Simulation summary

| Formula | Symmetry | System | Method | Result |
|---|---|---|---|---|
| Pt2NiGa | P4/mmm | neutral Pt vacancy, 32-atom cell | mTASK | density of states within about 0.4 eV of the Fermi level 0.726 states/eV per atom |
| Ti2WCuAl8 | Amm2 | Si substituting for Al (next to 6 Al, 2 Cu, 2 Ti and 2 W), 1 in 24 | PBEsol | density of states within about 0.4 eV of the Fermi level 0.468 states/eV per atom |
| Y2PtN2 | I4/mmm, #139 | Pt_{i}⁰, supercell size: 25 atoms | PBEsol | density of states within about 0.4 eV of the Fermi level 0.180 states/eV per atom |
| ScZrIrAg | F-43m, #216 | Ag_{Zr}⁰, supercell size: 32 atoms | HSEsol | density of states within about 0.4 eV of the Fermi level 0.535 states/eV per atom |
| Mn2Al5Ga | Cmmm, #65 | - | PBEsol | density of states within about 0.4 eV of the Fermi level 0.422 states/eV per atom; spin polarisation near the Fermi level 3.22 %; shear modulus (Hill average) 78.37 GPa; Young's modulus (Hill average) 194.3 GPa; highest zone-centre vibration of the computed cell 428.4 cm⁻¹; largest spin moment on one atom 1.906 μB |
| AgSbSe3 | C2/m, #12 | Se_{Ag}⁰, supercell size: 30 atoms | r2SCAN+D3(BJ) | density of states within about 0.4 eV of the Fermi level 0.405 states/eV per atom |
| Ge3SiC | Cm, #8 | - | BLYP | density of states within about 0.4 eV of the Fermi level 0.051 states/eV per atom |
| 4Ha-NbSe2 | - | - | BEEF-vdW | density of states within about 0.4 eV of the Fermi level 0.742 states/eV per atom |